DFT results

* Tl6Al5GaS3Se9 (space group #157): PBE+D3(BJ) harmonic average of the effective mass of holes over crystal directions 0.606 m_e, mixing energy relative to Tl2Ga2SSe3 and Tl2Al2SSe3 in the P3m1 structure -2.895 meV/atom
* α-GeSe (space group Pnma), sheet, 2 layers: DFT (LDA) (remark: doubtful) harmonic average of the effective mass of holes over crystal directions 0.217 m_e
* ordered GeSe1.5S0.5 (space group #1): optB88-vdW (remark: doubtful) harmonic average of the effective mass of holes over crystal directions 3.031 m_e
* Ti2HfVO8 (space group Pm): revTPSS (remark: doubtful) harmonic average of the effective mass of holes over crystal directions 4.913 m_e
* 1T-stannic sulfide, nanosheet, 3 layers: optB86b-vdW harmonic average of the effective mass of holes over crystal directions 1.884 m_e
* LaScTa2O8 (space group #82): DFT-PBE (remark: doubtful) harmonic average of the effective mass of holes over crystal directions 1.810 m_e
* 2H-MoTe2 (space group P63/mmc): rev-vdW-DF2 harmonic average of the effective mass of holes over crystal directions 1.452 m_e
* ZrHf2TiO8 (space group C222): DFT-PBE (remark: doubtful) harmonic average of the effective mass of holes over crystal directions 2.621 m_e
* WTeS (space group #12), nanosheet, 1 layer: rev-vdW-DF2 harmonic average of the effective mass of holes over crystal directions 1.694 m_e
* TaNbSb2O10 (space group #1): DFT-PBE (remark: doubtful) harmonic average of the effective mass of holes over crystal directions 3.500 m_e
* Sn2S3Se (space group Cm), sheet, 3 layers: PBE+D3(BJ) (remark: doubtful) harmonic average of the effective mass of holes over crystal directions 0.472 m_e
* MgCdHgTe3 (space group #21): DFT-r2SCAN harmonic average of the effective mass of holes over crystal directions 0.226 m_e, mixing energy relative to MgHg2Te3 and MgCd2Te3 in the I-4m2 structure 1.813 meV/atom
* Zn4Se2STe (space group #6): optB88-vdW harmonic average of the effective mass of holes over crystal directions 0.226 m_e, mixing energy relative to Zn4Se3Te and Zn4S3Te in the Amm2 structure 3.400 meV/atom
* Ga3Sc2AlN6 (space group #157): DFT-PBEsol (remark: doubtful) harmonic average of the effective mass of holes over crystal directions 3.746 m_e
* W2MoS3Se3 (space group #8): vdW-DF2 harmonic average of the effective mass of holes over crystal directions 0.818 m_e
* Ga2AlAsSb2 (space group #44): LAK harmonic average of the effective mass of holes over crystal directions 0.138 m_e
* ordered In0.5Ga0.5Se (space group #164): PBE+D3(BJ) harmonic average of the effective mass of holes over crystal directions 0.138 m_e, G_Hill 16.01 GPa, isotropic Young's modulus in the Voigt–Reuss–Hill (VRH) scheme 40.36 GPa, single-crystal elastic constant C11 73.91 GPa, single-crystal elastic constant C12 22.39 GPa
* Bi4Se3SI4 (space group #6): DFT (LDA) harmonic average of the effective mass of holes over crystal directions 0.566 m_e, G_Hill 10.85 GPa, isotropic Young's modulus in the Voigt–Reuss–Hill (VRH) scheme 28.49 GPa, highest Gamma-point phonon wavenumber of the calculated cell 270.3 cm-1, isotropic Poisson ratio (VRH) 0.314, longitudinal sound velocity v_l (polycrystalline) 2.344 km s⁻¹
* ordered GaTe0.5Se0.5 (space group #186), nanosheet, 4 layers: PBE+D3(BJ) harmonic average of the effective mass of holes over crystal directions 1.251 m_e
* Hf2ZrS4Te2 (space group C2/m), sheet, 1 layer: optB88-vdW harmonic average of the effective mass of holes over crystal directions 0.242 m_e
* Al5In3P4As4 (space group P1): SCAN harmonic average of the effective mass of holes over crystal directions 0.270 m_e
* Mg3ZnSe4 (space group R-3m): PBE+D3(BJ) harmonic average of the effective mass of holes over crystal directions 0.565 m_e
* Ca3P2O8 (space group R-3m): DFT-PBEsol (remark: doubtful) harmonic average of the effective mass of holes over crystal directions 1.971 m_e
* Cu2InGaO4 (space group #164): DFT-PBE (remark: doubtful) harmonic average of the effective mass of holes over crystal directions 2.796 m_e
* In2GaAl2As5 (space group #8): DFT-PBEsol harmonic average of the effective mass of holes over crystal directions 0.106 m_e
* Al7GaTe3Se3S2 (space group Pm): PBE+D3(BJ) harmonic average of the effective mass of holes over crystal directions 0.327 m_e, mixing energy relative to Ga8Te3Se3S2 and Al8Te3Se3S2 in the Pm structure -4.474 meV/atom
* ZnCd3S3Se (space group #38): DFT-r2SCAN harmonic average of the effective mass of holes over crystal directions 0.335 m_e, G_Hill 19.39 GPa, isotropic Young's modulus in the Voigt–Reuss–Hill (VRH) scheme 52.62 GPa, highest Gamma-point phonon wavenumber of the calculated cell 301.0 cm-1, mixing energy relative to Zn4S3Se and Cd4S3Se in the Amm2 structure 7.434 meV/atom, isotropic Poisson ratio (VRH) 0.357
* zirconium orthogermanate (space group #65): DFT-PBE harmonic average of the effective mass of holes over crystal directions 1.739 m_e
* GaAlAsSb (space group #156): DFT-PBE harmonic average of the effective mass of holes over crystal directions 0.155 m_e
* NaLaOSe (space group #160): DFT-PBE (remark: doubtful) harmonic average of the effective mass of holes over crystal directions 0.725 m_e
* SnGeSiN4 (space group #11): r2SCAN+D3(BJ) (remark: doubtful) harmonic average of the effective mass of holes over crystal directions 1.742 m_e
* PbI2 (space group Cmce), sheet, 1 layer: rev-vdW-DF2 harmonic average of the effective mass of holes over crystal directions 1.179 m_e